DFT results

Task: estimate the hybrid DFT (HSE06) result for Ar in an interstitial position (Ar$_{i}$) in rhombohedral YOF (remark: a lower state may be missing; the carriers may be the host's own; a charge may not be stable; this method missed its lab check on levels).
Answer: zero-phonon line for electron capture in charge state +1 6.07 eV, d$_{FC}$ (electron capture, initial charge state +1) 1.22 eV, mean phonon energy of the q → q − 1 electron-capture transition with q = +1 56 meV, lower bound to the Huang-Rhys S factor for electron capture at a centre in charge state +1 21.9, classical electron capture barrier ΔE$_b$ (initial charge +1) 4.85 eV and vertical emission energy for radiative electron capture by the +1 state 4.86 eV

Q: What does rev-vdW-DF2 give for the elementary step Ti(CH$_3$)Cl$_3$(ads) + SiH$_3$(ads) → Ti(CH$_3$)Cl$_2$(ads) + SiH$_3$Cl(ads) on Si/Ti-terminated C54 TiSi$_2$(131) (a < b < c axis setting) (remark: this method puts whole depositions too far uphill)?
A: The reaction energy with each species adsorbed separately is 0.24 eV.